{"formula": "amorphous InGaZnO4 cooled from the melt at 3 K/ps", "case": "In atom (with a share of the trapped electrons; neighbours O at 2.14, 2.31 and 2.35 Å; nearest metal Zn at 2.77 Å; 2.56 Å from the defect) at interstitial H (charge -1; as a hydroxyl; nearest metals Ga at 2.4 Å, In at 2.6 Å, Ga at 2.7 Å, Ga at 2.9 Å and Zn at 3.1 Å)", "xc": "r²SCAN ΔSCF", "remark": "not checked against measurements; a learned potential made the glass; metals trap two of the electrons, and in HSE06 such forms are almost never as stable as charge +1; without the cell's charged background, about 0.2 eV higher per unit of positive charge", "In 3d core-level binding energy shift relative to the In average in the defect-free film [eV]": -0.15}
{"formula": "amorphous In-Ga-Zn oxide (In:Ga:Zn = 2:1:2)", "case": "In atom (neighbours O at 2.03, 2.14, 2.15 and 2.63 Å; H at 1.75 Å; nearest metal In at 2.99 Å; 1.75 Å from the defect) at an O vacancy holding one H (charge +1; as H on metal; the missing O was bonded to 2 In and 2 Zn; nearest metals In at 2.1 Å, In at 2.3 Å, Zn at 2.5 Å, Zn at 3.1 Å and In at 3.7 Å)", "xc": "HSE06 ΔSCF on r²SCAN geometries", "remark": "not checked against measurements; a learned potential made the glass; without the cell's charged background, about 0.2 eV higher per unit of positive charge", "In 3d core-level binding energy shift relative to the In average in the defect-free film [eV]": -0.04}
{"formula": "amorphous In-Ga-Zn oxide (In:Ga:Zn = 5:1:3)", "case": "In atom (with a share of the trapped electrons; neighbours O at 2.16, 2.21, 2.33, 2.34 and 2.46 Å; nearest metal In at 2.84 Å; 3.48 Å from the defect) at interstitial H (charge -1; as a hydroxyl; nearest metals Zn at 2.5 Å, Zn at 2.6 Å, Zn at 2.6 Å, In at 2.9 Å and In at 2.9 Å)", "xc": "r²SCAN ΔSCF", "remark": "not checked against measurements; a learned potential made the glass; metals trap two of the electrons, and in HSE06 such forms are almost never as stable as charge +1; includes a lasting rearrangement of the glass; without the cell's charged background, about 0.2 eV higher per unit of positive charge", "In 3d core-level binding energy shift relative to the In average in the defect-free film [eV]": -0.07}
{"formula": "bixbyite indium oxide", "case": "rhodium at the indium position, charge 0, on the In site with 6 O at 2.18 Å, atom: In with 6 O at 2.14 to 2.22 Å, 3.3 Å from the defect", "xc": "r²SCAN ΔSCF", "remark": "such values missed their lab check, which had only other elements", "In 3d XPS chemical shift vs. the equivalent site in the defect-free crystal [eV]": -0.10, "In 3d binding energy minus its site-averaged value in the defect-free lattice [eV]": -0.09, "In 3d initial-state CLS vs. the equivalent site in defect-free bulk [eV]": -0.05, "final-state term of the In 3d CLS (referenced to the equivalent site in the defect-free bulk) [eV]": -0.05}